Calculated properties

Formula, Case, Theory, Remark, Result
clean Cu(100), "reaction [C6H6N]* + MoCl5 → Cl* + [C6H6N]MoCl4* at a full inhibitor layer of aniline (bound by aniline → C6H6N* + ½ H2; 3.9 per nm²), cell footprint 1.01 nm², gas pressure set to 10 Pa", transition-state theory on r2SCAN+rVV10, "not checked against measurements; from a constrained structure, not a true saddle; the top may be a constrained point on the way into the layer; with estimated vibrations", log10 of the backward rate constant (s⁻¹) at 400 °C -2.8; log10 of the reaction probability at 400 °C -4.6
(2×1) oxygen-covered W(110) surface (½ ML in threefold sites), "reaction Hf(NMe2)4 → C8H23HfN4* + H* (by C-H scission, on the surface's metal atoms; Hf(NMe2)4 = tetrakis(dimethylamido)hafnium) at a full inhibitor layer of butanethiol (bound by BuSH → C4H9S* + ½ H2; 5.3 per nm²), less one molecule per cell,, cell footprint 1.70 nm², gas pressure set to 10 Pa", transition-state theory on r2SCAN+rVV10, "not checked against measurements; a product has no bond to the surface, and might desorb; the reference layer relaxed to a lower form; with estimated vibrations", log10 of the backward rate constant (s⁻¹) at 250 °C 3.7
bare Ru(10-10), "reaction [C6H6N]* + MoCl5 → Cl* + [C6H6N]MoCl4* at a full inhibitor layer of aniline (bound by aniline → C6H6N* + ½ H2; 3.3 per nm²), 0.92 nm² cell, gas at 10 Pa", transition-state theory on optB88-vdW//r2SCAN+rVV10, not checked against measurements; each molecule is taken to wait as the bound ion; its electronic state is in doubt; r2SCAN+rVV10's magnetism here may be an artefact; with estimated vibrations, log10 of the backward rate constant (s⁻¹) at 400 °C 10.0
amorphous HfO₂ with 6.7 OH/nm², "reaction Hf(NMe2)4 → HfC8H24N4(H)* (in which the surface's O-H bond parts, with what it took from the surface in brackets; Hf(NMe2)4 = tetrakis(dimethylamido)hafnium) at a full inhibitor layer of isopropanol (bound by iPrOH + OH* → C3H7O* + H2O; 5.0 per nm²), cell footprint 1.19 nm², gas pressure set to 10 Pa", transition-state theory on ωB97M-V//r2SCAN+rVV10, "not checked against measurements; a product has no bond to the surface, and might desorb; one patch of a glass that a learned potential made; with estimated vibrations", log10 of the backward rate constant (s⁻¹) at 250 °C 10.1
clean TiN(100) surface, "reaction C2H5O* → C2H5* + O* at a full inhibitor layer of ethanol (bound by EtOH → C2H5O* + ½ H2; 6.7 per nm²), lateral cell area: 1.78 nm²", transition-state theory on rev-vdW-DF2//r2SCAN+rVV10, r2SCAN+rVV10 missed its lab check on layers' densities and losses; the products may lie far above their lowest places; with estimated vibrations, log10 of the backward rate constant (s⁻¹) at 250 °C 3.1
a-Al₂O₃ surface covered with fluorine at 7.2 atoms/nm², "reaction F* + HfCl4 → Cl* + HfFCl3 at a full inhibitor layer of aniline (bound by aniline → aniline*; 0.9 per nm²), cell footprint 1.11 nm², gas pressure set to 10 Pa", transition-state theory on r2SCAN+rVV10, not checked against measurements; in the adsorbed product the ligand only bridges to the surface; one patch of a glass that a learned potential made; the slab has a lower form; with estimated vibrations, "log10 of the backward rate constant (s⁻¹) at 250 °C 10.0; Arrhenius activation energy of the gaseous product's desorption step, 250 °C 1.33 eV; lg(A/s⁻¹), desorption of the gaseous product, T = 250 °C 17.7; log10 of the rate coefficient for desorption of the gaseous product in s⁻¹ at 250 °C 4.9"
clean Mo(110), "reaction Mo(MeCp)(CO)2(NO) → O* + C8H7MoNO2* (Mo(MeCp)(CO)2(NO) = dicarbonyl(methylcyclopentadienyl)(nitrosyl)molybdenum) at a full inhibitor layer of aniline (bound by aniline → C6H6N* + ½ H2; 2.6 per nm²), cell footprint 1.54 nm², gas pressure set to 10 Pa", transition-state theory on rev-vdW-DF2//r2SCAN+rVV10, "not checked against measurements; a spectator ligand has slipped on or left its metal; other bonds change too; the inhibitors move aside, over an unknown barrier; with estimated vibrations", log10 of the backward rate constant (s⁻¹) at 250 °C 2.0